F-adsorbed NiAl(110) (θ = 26.0 F/nm², initially adsorbate-free surface), simulation cell with a 0.92 nm² cross-section parallel to the surface by r²SCAN+rVV10 (remark: a rebuilt layer, which a real surface needn't reach; from a provisional projection) => mean ICOHP of the intact back bonds to Al before the modification (surface Ni bonded to 2 F of the added atoms) -1.43 eV, mean ICOHP of the intact back bonds to Al after the modification (surface Ni bonded to 2 F of the added atoms) -1.61 eV
Al(110) surface carrying 6.7 adsorbed hydrogen atoms per nm², with no termination before adsorption, simulation cell with a 0.90 nm² cross-section parallel to the surface by r²SCAN+rVV10 (remark: a rebuilt layer, which a real surface needn't reach; from a provisional projection) => mean ICOHP of the intact back bonds to Al before the modification (surface Al bonded to 1 H of the added atoms) -2.07 eV, mean ICOHP of the intact back bonds to Al after the modification (surface Al bonded to 1 H of the added atoms) -1.93 eV